Calculated properties

| Crystal | System | Functional | Remark | ΔG<sub>r</sub> (T = 25 °C, p<sub>i</sub> = 1 bar for every gas) [eV] | ΔG<sub>r</sub> (T = 400 °C, p<sub>i</sub> = 1 bar for every gas) [eV] | ΔG<sub>r</sub> (T = 900 °C, p<sub>i</sub> = 1 bar for every gas) [eV] |
|---|---|---|---|---|---|---|
| hydrogenated amorphous silicon carbonitride (a-SiCN:H, 39 at.% H, Si<sub>36</sub>N<sub>22</sub>C<sub>28</sub>H<sub>54</sub> cell) | reaction Si-C + HF → Si-F + H-C of one molecule with one Si-C bond, single 1.87 Å bond chosen for low E<sub>TS</sub>, 4 C around the attacked Si, 1 H and 3 Si around the leaving C, whose other bonds make 85°, 104° and 123° with this one | r²SCAN+rVV10 | this method missed its lab check on reaction energies; the glass is a bond-switching model | -1.07 | -0.48 | 0.30 |